Computed values

According to r2SCAN+rVV10, B5AsN4 (P1) has a magnetic moment of 0.00 μB per atom.

At the r²SCAN level, orthorhombic SrInRuO₅ (Fddd) shows a magnetic moment of 0.00 μB per atom.

According to r²SCAN, tetragonal VCo₄H₅ (I4/m) has a magnetic moment of 0.21 μB per atom.

According to HSE06, Fe2O(AsO4) (C2/c) has a magnetic moment of 0.00 μB per atom.

At the r²SCAN level, CoNi5Si3 (Amm2) (remark: the magnetic order is undecided) shows a magnetic moment of 0.10 μB per atom.

According to r2SCAN+rVV10, trigonal ScSn₂Bi₃ (P3̄m1) has a magnetic moment of 0.00 μB per atom.

According to r2SCAN+U, triclinic Cs₄Li₂Cu₄CoAlF₂₄ (P1) (remark: the magnetic order is undecided) has a magnetic moment of 0.11 μB per atom.

At the HSE06 level, tetragonal La₃AcAl₄O₁₂ (I4/mmm) shows a magnetic moment of 0.00 μB per atom.

According to r²SCAN, Mg7ZnCo8N8 (P-4m2) has a magnetic moment of 0.00 μB per atom.

At the r²SCAN level, orthorhombic Mn₇C (Cmcm) (remark: the magnetic order is undecided) shows a magnetic moment of 0.40 μB per atom.

At the r2SCAN+rVV10 level, monoclinic Hf₂O₃(CO₂)₃(CO₃) (P2₁/c) shows a magnetic moment of 0.00 μB per atom.

At the r²SCAN level, Ti4MoNi3 (P4/mmm) shows a magnetic moment of 0.00 μB per atom.